When Pd12La2Si7 (No. 147) is calculated with r2SCAN, the incompressibility is 155 GPa.

When NdIr2 (Fd-3m) is calculated with r2SCAN, the incompressibility is 200 GPa.